First-principles data

crystal & symmetry & system & theory & result \\
\hline
trippkeite (copper(II) metaarsenite) & - & under biaxial strain of -0.75% in the (110) plane & rev-vdW-DF2 & calculated band gap 0.62 eV \\
Rh-Ni-Ru-Al compound Rh₃Ni₃Ru₂Al₈ & P4/mmm & ordering with P4/mmm symmetry, 67% of pairs unlike & HSE06 & density of states within about 0.4 eV of the Fermi level 0.268 states/eV per atom \\
In₃PSb₂ & P4/mmm & - & r2SCAN & volume 24.8 Å³/atom \\
Mn₂Al₂Si (manganese aluminum silicide) & P3̄m1 & - & MACE-MPA-0 (machine-learned potential) & elastic constant C44 71.68 GPa; Poisson's ratio (Hill average) 0.285; longitudinal speed of sound in a polycrystal 6.524 km/s; transverse speed of sound in a polycrystal 3.579 km/s; elastic Debye temperature 488.1 K \\
CsKI2O6 & Pm & -0.75% biaxial strain in the (001) plane & HSE06 & calculated band gap 4.12 eV \\
C₁₂H₈N₂Te₄ & P1̄ & under biaxial strain of +2% in the (001) plane & r2SCAN+D3(BJ) & density of states within about 0.4 eV of the Fermi level 0.085 states/eV per atom; energy relative to the unstrained cell 0.599 meV/atom; mean in-plane stress, positive in tension 0.410 GPa \\
Sr-In-Bi compound Sr₂InBi₅ & I4/mmm & initially I4/mmm & PET-MAD-S 1.6 (machine-learned potential) & volume 31.7 Å³/atom \\
LaTaO₄ (lanthanum orthotantalate) & Pbca & under biaxial strain of -2.4% in the (001) plane & HSE06 & mean electron effective mass 0.54 m_e \\
Ba2VO3H & Immm & - & HSE06 & formation energy -2.35 eV/atom \\
CsNa₂P (cesium sodium phosphide) & Pmmn & - & PBEsol & bulk modulus 16 GPa \\
CS₂ (carbon bisulfide) & Pnma & - & rVV10 & volume 25.0 Å³/atom \\
η-AuSn₄ & Ccce & uniaxial ε_[100] = +3.6%, ε⊥ = 0 & r2SCAN & calculated band gap 0.00 eV \\